Simulation summary

Task: estimate the B3LYP result for pyrite-type SiAs2 (space group Pa-3).
Answer: calculated band-gap energy 0.00 eV

Q: What does PBE+D3 give for CsH2PO4 (space group P21/m)?
A: The calculated band-gap energy is 5.30 eV.

Q: What does r²SCAN+D3 give for skutterudite RhAs₃?
A: The calculated band-gap energy is 0.00 eV.

Task: estimate the G₀W₀@r²SCAN result for Li(H₂SeO₃)(HSeO₃) (space group Pc) (structure relaxed at the r²SCAN level).
Answer: calculated band-gap energy 7.28 eV
In the lab, it shows an optical gap of 4.9 eV (single crystal, 298 K, approximate value, optical absorption edge).

Q: What does r²SCAN0 give for Ag3VO4 (space group C2/c) (on the r2SCAN structure)?
A: The calculated band-gap energy is 3.00 eV.

Q: What does HISS give for tetragonal BaTiO₃ (space group P4mm) (structure relaxed at the r²SCAN level)?
A: The calculated band-gap energy is 4.03 eV.
In the lab, it shows a band gap of 3.3 eV (perovskite, approximate).

Task: estimate the G₀W₀@r²SCAN, plus r²SCAN's shift by spin-orbit coupling result for rock-salt RbBr (space group Fm3̄m) (lattice parameters and atomic positions from r2SCAN+rVV10).
Answer: calculated band-gap energy 7.25 eV
In the lab, RbBr (Fm-3m) shows a band gap of 7.2 eV (rock salt, mostly low-temperature values).

Q: What does r²SCAN0 give for marcasite-type RuAs₂ (space group Pnnm) (structure relaxed at the r²SCAN level)?
A: The calculated band-gap energy is 1.70 eV.
In the lab, RuAs2 (Pnnm) shows an optical gap of 0.8 eV (300 K, direct, approximate).